Calculated properties

With ωB97M-V/SMD//B3LYP-D4 with no outer waters, we obtain for [Ge(C2H4O2)(OH)4]2− in water (octahedral, singlet, ligand bound by 2 alcohol O; ligand, in any protonation state: ethylene glycol) a lowest Wiberg bond order from Ge to the ligand's alcohol O of 0.51, a highest Wiberg bond order from Ge to the ligand's alcohol O of 0.52, a Ge–OH Wiberg bond index (min) of 0.54 and a greatest Wiberg bond index from Ge to a hydroxido ligand of 0.56.